With LAK + Boltzmann transport with a constant mean free path, we obtain for Ba3Sn5 (Cmcm) (at the r2SCAN equilibrium geometry, lattice constants ordered b < a < c) (remark: not checked against measurements) a transverse orbital magnetoresistance Δρ/ρ (averaged over three axes, with field times mean free path at 100 T nm) of 2.9 %, a transverse orbital magnetoresistance Δρ/ρ (averaged over three axes, with field times mean free path at 1000 T nm) of 77 %, a longitudinal orbital magnetoresistance Δρ/ρ (averaged over three axes, with field times mean free path at 100 T nm) of 1.6 % and a longitudinal orbital magnetoresistance Δρ/ρ (averaged over three axes, with field times mean free path at 1000 T nm) of 28 %.
Calculations on the reaction Ru(cymene)(tmm)* + O* → Ru(cyclo[C(C(CH3)2)CHCHC(CH3)CHCH])(tmm)* + OH* on Ru(0001) (cymene: p-cymene, tmm: trimethylenemethane) with r²SCAN+rVV10//rev-vdW-DF2 (remark: the same calculation in rev-vdW-DF2 missed its lab check; only an estimate, as no saddle converged) yield an activation barrier from the separately adsorbed reactants of 1.47 eV.
With HSE06 on r²SCAN geometries, we obtain for an O atom (bonded to 2 In and 2 Zn; 2.43 Å from the defect) at interstitial H (charge +1; as a hydroxyl; nearest metals Zn at 2.4 Å, Zn at 2.5 Å, In at 2.6 Å, In at 2.7 Å and In at 2.9 Å) in amorphous In-Zn oxide (In:Zn = 2:1) (remark: such values missed their lab check; a learned potential made the glass) a quadrupole coupling C_Q of ¹⁷O of 3.99 MHz.
With transition-state theory on r²SCAN on r²SCAN+rVV10 geometries, we obtain for one Ne atom in amorphous organosilica (SiCOH) with a quarter of its siloxane linkages replaced by Si-CH2-Si (represented by Si32C16O48H32) (remark: not checked against measurements; the glass is a bond-switching model; uncertain by an order of magnitude or more; a real film may be far more permeable) a log10 of the permeability in mol/(m s Pa) (dilute gas, 25 °C, median over 5 cells) of -18.1, a log10 of the permeability in mol/(m s Pa) (dilute gas, 200 °C, median over 5 cells) of -16.3 and a log10 of the permeability in mol/(m s Pa) (dilute gas, 400 °C, median over 5 cells) of -15.4.
Calculations on an inhibitor layer of aniline (bound by aniline + OH* → C6H6N* + H2O) on amorphous InGaZnO4 with 6.9×10¹⁴ OH/cm² (cell footprint 1.16 nm²) with rev-vdW-DF2//r²SCAN+rVV10 (remark: r2SCAN+rVV10 missed its lab check on layers' densities and losses; one patch of a glass that a learned potential made; sensitive to the site; the slab has a lower form) yield a saturation coverage (until sites run out or further molecules gain over 0.7 eV less than the first) of 4.3 molecules per nm².
With r²SCAN-D4//ωB97X-D3(BJ), we obtain for the gas-phase dissociative ionization e⁻ + IrI(CO)3 → Ir(CO)3⁺ + I + 2 e⁻ (remark: not checked against measurements) a thermochemical threshold energy at 0 K of 10.87 eV.
Calculations on atomic Al overlayer on Ni2Al3(10-11), Al-terminated surface (1.21 nm² of surface per periodic cell) with rev-vdW-DF2 (remark: the program warned about an electronic state) yield a work function (12.4 per nm²) of 4.50 eV and a mean Bader charge per adsorbate (12.4 per nm²) of 0.02 e.
With ωB97M-V without VV10//ωB97X-D3(BJ), we obtain for gaseous Mo(C2H4)(CO)2 (name: dicarbonyl(ethylene)molybdenum) (remark: not checked against measurements) a mean static electronic polarizability of 14.8 Å³.